monoclinic KFe₂Al₃Te₂ in P2/c by r2SCAN -> net magnetization 0.00 Bohr magnetons per atom